Computed values

formula & space group & experiment & theory & formation energy [eV per atom] \\
\hline
ilmenite-type ZnTiO$_{3}$ & R$\bar{3}$, rhombohedral & formation enthalpy -309.1 kcal/mol (298 K) & SevenNet-0 (machine-learned potential) & -2.4 \\